[ωB97M-V//ωB97X-D3(BJ)] product-side complex in the gas-phase protolytic ligand exchange NbHF4 + H2 → NbH2F3 + HF, total electron spin 0 (remark: not checked against measurements): enthalpy at 298 K relative to the separated reactants = 127.3 kJ/mol
[PBE0-D3(BJ)//ωB97X-D3(BJ)] the product complex of the gas-phase ligand exchange RhCl3 + Al(N(CH3)2)3 → Rh(N(CH3)2)Cl2 + Al(N(CH3)2)2Cl, singlet (remark: not checked against measurements; a ground state's spin is unsure): enthalpy at 298 K relative to the separated reactants = -358.0 kJ/mol
[PW6B95-D3(BJ)//ωB97X-D3(BJ)] the product complex of the gas-phase protolysis TaH2Cp2I + HI → TaHCp2I2 + H2, singlet (remark: not checked against measurements): enthalpy at 298 K relative to the separated reactants = -84.4 kJ/mol
[ωB97M-V//ωB97X-D3(BJ)] the product complex of the gas-phase ligand exchange InF3 + TiCl4 → InClF2 + TiCl3F, singlet (remark: not checked against measurements): enthalpy at 298 K relative to the separated reactants = -217.5 kJ/mol